First-principles data

- CuZr2 (I4/mmm), (110) surface, 9.0 Å film: DFT (PBEsol) work function 3.9 eV
- AlCuCaSb2 (P3m1): DFT (PBEsol) enthalpy of formation -0.4 eV atom⁻¹
- η-AuSn4 (Ccce), (001) surface, 13.0 Å film: DFT (PBEsol) surface energy σ 0.6 J/m2
- GeSi3O8 (Cmmm), neutral Si-on-Ge antisite defect, 48-atom cell, from the pure elements: DFT-LDA (remark: doubtful: it includes the strain energy of another functional's geometry) formation energy -3.1 eV
- Zn5S2Te3 (R3m), (11-20) surface, 6.1 Å film: DFT (PBEsol) electron affinity χ 3.8 eV
- MoTaMg2O6 (R3), neutral Mg-on-Ta antisite defect, 40-atom cell, from the pure elements: DFT (PBEsol) (remark: not the ground state; doubtful) formation energy -0.2 eV
- InAg2(11-20) (R3m), 4.5 Å film: DFT-LDA surface energy σ 1.0 J/m2
- MgZn4S5, (11-20) film, about 8 Å thick (on the ordered crystal's own axes), with Se for the outermost S: revPBE electron affinity χ 3.4 eV
- Ge2SiN4 (Cc), neutral N monovacancy (site 3 of 4), 28-atom cell, from the pure elements: DFT (PBE) (remark: doubtful: it includes the strain energy of another functional's geometry) formation energy 2.8 eV
- Sb2S3 (P-3m1), sheet, 2 layers: r²SCAN+D4 electron affinity χ 5.0 eV
- MoAl5 (P6322), Cd substituting for Al (site 2 of 3), 1 in 30: DFT-LDA (remark: doubtful: it includes the strain energy of another functional's geometry) substitutional energy 1.2 eV
- CrCuS2(11-20) (R3m), 6.9 Å film: MACE-MPA-0 (machine-learned potential) surface energy σ 0.5 J/m2